First-principles data

Task: estimate the r2SCAN result for ThGeO4 (I41/amd) (temperature: 300).
Answer: phonon thermal conductivity κ$_{ph}$ in the direction where it is highest, from the Boltzmann equation with r2SCAN at 300 K 12.19 W m⁻¹ K⁻¹, minimum principal component of κ$_{ph}$(300 K) from the BTE at the r²SCAN level 10.66 W m⁻¹ K⁻¹, κ$_L$ anisotropy (max/min) at 300 K from the r²SCAN phonon BTE 1.14, isotope-pure κ$_{ph}$ at T = 300 K, averaged over directions (BTE, r2SCAN) 11.21 W m⁻¹ K⁻¹, average phonon linewidth-to-frequency ratio at 300 K from the Boltzmann transport equation with r2SCAN 1.3 % and proportion of κ$_L$ due to wave-like phonon tunnelling at 300 K (Boltzmann equation, r2SCAN) 3 %